Within DFT-PBEsol, a (001)-oriented surface of Bi2In3Ca [C2/c] (4.5 Å thick film) is found to have a work function of 4.3 eV.